The reaction O-H* + O-AlEt2* → (O)2AlEt* + C2H6 (later ligand exchange; following O-H* + AlEt3 → O-AlEt2* + C2H6; the grafted Al is bonded to one O and one OH of the surface) on hydroxylated α-Al2O3(0001) with 15.3 bridging OH/nm² (1.37 nm² simulation cell) was studied in transition-state theory on r2SCAN+rVV10 (remark: this method missed its lab check on barriers), where its log10 of the rate constant of crossing the barrier in s⁻¹ (100 °C) equals 4.8, its log10 of the rate constant of crossing the barrier in s⁻¹ (200 °C) equals 6.6, its log10 of the rate constant of crossing the barrier in s⁻¹ (300 °C) equals 7.8 and its log10 of the rate constant of crossing the barrier in s⁻¹ (400 °C) equals 8.6.
Within DLPNO-CCSD(T)/CBS//B3LYP-D4 plus ωB97M-V/SMD solvation, the aqueous reaction H4F2O3Si3 (SMILES F[Si]1(F)O[SiH2]O[SiH2]O1) + H3PO4 → SiF2(OP(O)(OH)2)(OSiH2OSiH2OH) (undissociated species, c = 1 mol/L, pure H2O as implicit solvent only) (remark: checked against only a few measurements) is found to have a Gibbs energy of reaction at 25 °C of 15.5 kJ/mol.